Calculated properties

Task: estimate the PBE result for Hg3ZnSSe3 in R3m, #160.
Answer: E_form -0.3 eV atom⁻¹

Q: What does r2SCAN give for LaBiAl2O6 in P-3m1, #164?
A: The E_form is -2.7 eV atom⁻¹.

Q: What does PBE give for LaPd2As2 in I4/mmm, #139?
A: The E_form is -0.9 eV atom⁻¹.

Task: estimate the MACE-MPA-0 (machine-learned potential) result for BC2O in P2221 (remark: doubtful: it relaxed to a cell whose proportions differ from the given one's by over 8%).
Answer: E_form 0.0 eV atom⁻¹